cubic niobium monocarbide, at 4 GPa by PET-OMAD-S (machine-learned potential) => bulk modulus 284 GPa; vs experiment: NbC (Fm-3m) at ambient pressure: bulk modulus 320 GPa (298 K, isothermal)